Simulation summary

Calculations on a neutral Ni interstitial in Ba2La2NiTe2O12 (space group R-3) (38 atoms per supercell, pure elements as reference) with r2SCAN yield a defect formation energy of 3.62 eV. With r2SCAN, we obtain for a substitutional Al impurity at the Mo site in scheelite-type CaMoO4 (25% Al doping) a total magnetization of the cell of 3 μ_B and a maximum local spin moment of 0.607 μ_B. With PBEsol, we obtain for the (110) surface of In2PSb (space group I-42d) (6.6 Å film) an E_vac − E_CBM of 4.61 eV. With HISS, we obtain for Hf2RhAu3 (space group P4mm) a theoretical VBM–CBM gap of 0.00 eV. Calculations on Cd8O2SeS5 (space group Pm) with BEEF-vdW yield an energy relative to the composition-weighted average of Cd4OS3 and Cd4OSe3 in their Pmn21 forms of 0.586 meV/atom. With vdW-DF-cx, we obtain for a substitutional Sb impurity at the Ag site in α-AgGaO2 (space group R-3m) (1/7 substitution) (remark: doubtful) a total magnetization of the cell of 0.399 μ_B and a maximum local spin moment of 0.130 μ_B. Calculations on the (111) surface of NbW (space group Fd-3m) (7.4 Å film) with HISS yield a theoretical VBM–CBM gap of 0.00 eV. With PBEsol, we obtain for a Ca2Ge3O8(110) slab (space group C2/m) (film 5.1 angstroms in thickness) an E_surf of 0.88 J m-2. With N12, we obtain for Ca2RhIn8 (space group P4/mmm) a mean density of states in a window of roughly ±0.4 eV centred on E_F of 0.423 states/eV per atom. With HSE06+D3, we obtain for a two-dimensional crystal of TiS2 (space group P6_3mc) (1 monolayer) an ionization energy of 6.24 eV. With LDA, we obtain for a substitutional Ge impurity at the Ta site in α-Ta2C (1/18 substitution) (remark: doubtful: it includes the strain energy of another functional's geometry) a substitution energy of 3.14 eV. Calculations on ε-FeSi-type NiSi with PBEsol+DMFT yield a maximum dynamically screened moment of a d shell in the paramagnetic state of 0.030 μ_B and a maximum short-time (τ = 0) d-shell moment of 0.963 μ_B. Calculations on a neutral Te vacancy in Ta4CuTe4Se4 (space group I-4m2) (26-atom cell) with BEEF-vdW (remark: doubtful: the average over energy may be far from the value at the Fermi level itself, and can even change the other way) yield a mean density of states in a window of roughly ±0.4 eV centred on E_F of 0.472 states/eV per atom. With PBEsol, we obtain for a film, in (110) orientation, of ordered In0.5Ga0.5Bi (film thickness ~13 Å, plane indexed on the ordered lattice, Sb replacing the outermost Bi atoms) a nearest-neighbor distance averaged over all atoms of 2.835 Å, a thickness t measured between outermost atomic centres of 10.62 Å and a distance from a substituted site to the nearest host atom in the film of 2.714 Å. Calculations on a substitutional Hg impurity at the Li site in LiVN2 (space group I-42d) (1/8 substitution) with r2SCAN+D3(BJ)-ATM (remark: doubtful: the moment doesn't fit the electron count, so bands are partly filled on this k-mesh) yield a total magnetization of the cell of 0.778 μ_B and a maximum local spin moment of 0.151 μ_B. Calculations on a RaCa2Sb2(11-20) slab (space group P-3m1) (film 10.3 angstroms in thickness) with HISS+SOC yield a theoretical smallest valence-to-conduction band gap at the same k-point of 1.827 eV.